We ran HSE06 on r²SCAN geometries on an H atom (neighbours In at 1.71 Å (which has 4 O), Zn at 2.05 Å (4 O); nearest O at 2.31 and 2.39 Å) at an O vacancy with one H 3.3 Å away (charge -1; as H on metal; the missing O was bonded to 2 In and 2 Zn; the metals nearest to the vacant site are In at 1.6 Å, Zn at 1.8 Å, Zn at 2.0 Å, Zn at 2.3 Å and Zn at 3.6 Å) in non-crystalline In–Ga–Zn oxide with [In]:[Ga]:[Zn] = 5:1:6 (remark: such values missed their lab check, which had only other elements; a learned potential made the glass; it may ionize in a larger cell; metals trap two of the electrons, and in HSE06 such forms are almost never as stable as charge +1) and found that its quadrupole coupling C_Q of ²H is 0.077 MHz and its field-gradient asymmetry η is 0.03.
When gaseous SbH2(vinyl) (name: dihydrido(vinyl)antimony) is calculated with binary-encounter-Bethe (BEB) theory on G0W0 levels//ωB97X-D3(BJ) (remark: not checked against measurements), the total electron-impact ionization cross section at 10 eV is 0.132 Å², the total electron-impact ionization cross section at 12 eV is 0.896 Å², the total electron-impact ionization cross section at 15 eV is 2.59 Å², the total electron-impact ionization cross section at 20 eV is 5.22 Å², the total electron-impact ionization cross section at 30 eV is 8.66 Å² and the total electron-impact ionization cross section at 50 eV is 10.8 Å².
When the band of the rock of CH3 bonded to Si (the 3rd highest in wavenumber of 3 such; one mode per cell) at the reacting site after the step O-H* + SiMe3(NMe2) → O-SiMe3* + HNMe2 on Si(111) with a full monolayer of OH groups in on-top sites (lateral cell size 1.2 nm²) is calculated with rev-vdW-DF2 (remark: not checked against measurements; an idealized termination; the product may have lower forms), the infrared intensity (per cell, field normal to the surface) is 0.1 km/mol.
When an O vacancy near the interface of SiO2 on the polar faces of 4H-SiC (model 3) (0.6 Å into the amorphous SiO2 from interface 2, the C face, (000-1), of 4H-SiC against SiO2, total charge 0, reaction: Si-C + H2 → Si-H + H-C) is calculated with DFT-HSE06 (remark: one path at one site in one model; may include a change elsewhere in the stack; not checked against measurements), the forward barrier is 2.77 eV, the reverse barrier is 2.36 eV and the reaction energy (final less initial state) is 0.41 eV.
When gaseous ZrI3 (name: zirconium triiodide) is calculated with binary-encounter-Bethe (BEB) theory on G0W0 levels//ωB97X-D3(BJ) (remark: not checked against measurements), the electron-impact ionization rate coefficient (Maxwellian electrons, kT = 2 eV) is 1.3e-15 m³/s, the electron-impact ionization rate coefficient (Maxwellian electrons, kT = 3 eV) is 8.8e-15 m³/s, the electron-impact ionization rate coefficient (Maxwellian electrons, kT = 5 eV) is 4.8e-14 m³/s and the electron-impact ionization rate coefficient (Maxwellian electrons, kT = 10 eV) is 2e-13 m³/s.
When a complex of F in an interstitial position and a Hf-on-Si substitution (F_i–Hf_Si) in quartz (SiO2) in P3221, no. 154 (total spin moment of 1 μB in the 0 charge state and 0 μB in the -1 charge state, with a metastable structure in the 0 charge state) is calculated with DFT-r2SCAN (remark: such values missed their lab check), the effective phonon energy (charge 0, along the 0/-1 configuration coordinate) is 31 meV, the relaxation energy (charge -1, from the geometry of charge 0) is 1.96 eV, the Huang Rhys factor (charge -1, from the geometry of charge 0) is 57, the effective phonon energy (charge -1, along the 0/-1 configuration coordinate) is 30 meV and the emission width at 0 K (electron capture at charge 0) is 0.79 eV.
When Sb-doped Zn2SnO4 (P4122), 12.5% Sb_Sn, 1.5×10²¹ cm⁻³ (periodic neutral impurities, r2SCAN lattice of the undoped host, spin-orbit coupling neglected) is calculated with DFT-r2SCAN (remark: not checked against measurements), the Fermi level above the conduction band edge (undoped host with as many electrons in jellium) is 1.388 eV.
We ran RPBE on Cl substituting for Al at the coincidence interface of Al-terminated θ-CuAl2(001) with N-terminated WC-type TaN(0001) (one solute atom per 1.08 nm², matched at 3:15 surface cells, rotated by 15°, TaN strained by 0.1% and -3.7%) (remark: the same calculation in r2SCAN missed its lab check; an idealized interface, with no sites tried inside the TaN; may depend strongly on the coverage; a lower, rearranged form isn't counted; the conductor would break within itself first; the fracture surfaces are metastable) and found that its Rice-Wang change in the work of separation per solute atom (negative if embrittling) (solute on the CuAl2 fracture surface) is -1.91 eV.
We ran r²SCAN+rVV10 on the ligand transfer F* + Ga(CH3)3 → CH3* + GaF(CH3)2, which hands CH3 to a top Mg atom (originally bonded to 5 F) on MgF2(110) surface (lateral cell area of 1.58 nm²) (remark: the ligand ends on another atom) and found that its zero-point correction to the reaction energy (from the separated reactants to the separated products) is -0.03 eV.
We ran PBEsol ΔSCF on HSE06 geometries on an added N atom (bonded to 1 H at 1.02 Å, 2 Ga at 1.90 to 1.91 Å and 1 Zn at 2.00 Å; 6.7 Å into the amorphous InGaZn4O7 from the interface) at N on O's site with added H (charge 0; 6.8 Å into the amorphous InGaZn4O7 from the interface) in a stack of amorphous HfO2 on an amorphous InGaZn4O7 substrate (remark: atoms' shifts narrowly missed their lab check; one small model of the interface) and found that its core-level N 1s binding energy (from the valence band maximum of amorphous InGaZn4O7, calibrated to one measured line) is 396.42 eV.
When a bilayer of boron phosphide on MoSSe (Se-Mo-S from the bottom) sliding from AbA Bc to AbA Ca stacking (anion positions in capital letters, lowest plane first, strained to remove the lattice mismatch) is calculated with optB86b-vdW (remark: not checked against measurements), the lattice constant is 3.218 Å.
When the band of the umbrella of CH3 bonded to N (mixed with the antisymmetric deformation of CH3 bonded to Si; 2 modes per cell) at the reacting site after the step SiMe3(NMe2) → SiMe3* + NMe2* on bare Cu(111) (0.9 nm² cell) is calculated with DFT-PBEsol (remark: such values missed their lab check in r2SCAN+rVV10; the product may have lower forms), the harmonic wavenumber (intensity-weighted mean) is 1376 cm-1.